* a-In–Ga–Zn–O with cation ratio In:Ga:Zn = 2:3:1, O atom (of a hydroxyl; neighbours Ga at 1.91 Å (which has 5 O), In at 2.16 Å (6 O); H at 0.979 Å; 0.98 Å from the defect) at interstitial H (charge +1; as a hydroxyl; nearest metals Ga at 2.4 Å, Ga at 2.7 Å, In at 2.7 Å, Zn at 2.8 Å and Ga at 2.9 Å), 1 eV smearing, energy calibration from the experimental ZnO peak position: LAK with a full core hole on r²SCAN geometries (remark: not checked against measurements; a learned potential made the glass) cross section at the 1st of 3 maxima in the O K-edge NEXAFS spectrum 1.33 Mb, maximum cross-section σ_max of O K-edge absorption peak 2 of 3 1.00 Mb, O K-edge XAS peak height (absolute cross section, 3rd of 3 peaks) 0.48 Mb
* Gd-substituted m-phase Hf0.75Zr0.25O2 (P21/c) with a Gd cation fraction of 6.25% and a compensating O-vacancy fraction of 1.56%, zero pressure, one Hf23Zr7Gd2O63 SQS: GGA-PBEsol (remark: not checked against measurements) mean optical dielectric constant 4.96
* substitution of CH2N5⁻ for H2O in aqueous [Rh(H2O)6]³⁺ to form [Rh(CH3N5)(OH)(H2O)4]²⁺, ligand, in any protonation state: 5-aminotetrazolate: ωB97M-V/SMD//B3LYP-D4 with no outer waters (remark: this method missed its lab check; the method's mean absolute error on like measurements is 9.3 log units) log₁₀ K_bind (25 °C) 21.5, standard Gibbs free energy of reaction at 25 °C -122.9 kJ/mol
* rutile germanium dioxide (No. 136), Cu substituting for Ge, overall spin moment 2 μB when the defect charge is -1, 1 μB when it is -2: HSE (remark: such energies were too low in their lab check) classical (Franck-Condon) emission energy for radiative electron capture at charge -1 0.43 eV, E_abs for electron photoemission to the conduction band from q = -2 (vertical) 2.15 eV, vertical transition energy for radiative hole capture, initial charge state -2 1.62 eV, Franck-Condon photoionization energy for hole release from charge -1 3.35 eV